When monolayer PtO$_2$ stacked on monolayer WSe$_2$ is calculated with r²SCAN+rVV10 with HSE06 band edges (remark: this method failed a lab check: barrier for holes), the VBO (WSe$_2$ − PtO$_2$) is 2.81 eV.
When Rh(001) in contact with Ca-terminated CaSnO$_3$(010) (orthorhombic perovskite type) is calculated with r²SCAN+rVV10 with HSE06 band edges, the electron barrier height is 0.799 eV.